Calculated properties

[rev-vdW-DF2] CH3CHCH2(ads) → CH3CHCH(ads) + H(ads) on Si-terminated Mo5Si3(110) (remark: this method missed its lab check): E_TS − E_IS, with the adsorbed reactant as initial state = 0.74 eV, transition-state energy relative to the gas-phase reactant = -0.65 eV